First-principles data

- SiO2(101) (α-cristobalite, 4.9 single silanols/nm²), band of the O-H stretch of hydrogen-bonded OH bonded to Hf and Si (one mode per cell) at the reacting site after the step O-H* + HfCl4 → O-HfCl3* + HCl, 1.6 nm² per periodic cell: r2SCAN+rVV10 (remark: such values missed their lab check in r2SCAN+rVV10; the product may have lower forms; rough for a hydrogen-bonded group) Morse-estimated fundamental ν01 3326 cm-1